Computed values

Sn3N4 [I-43d]; PBEsol; E_form 0.20 eV/atom